RhIn$_2$ (space group #225)
functional: AM05
bulk elastic modulus: 107 GPa

MnP-type tungsten phosphide
functional: PBEsol
bulk elastic modulus: 244 GPa

Gd$_6$GeTe$_3$Se$_2$ (space group #12)
functional: r²SCAN
remark: not the ground state
bulk elastic modulus: 66 GPa

Ag$_5$Cu$_2$Au (space group #1)
functional: EAM (force field)
bulk elastic modulus: 116 GPa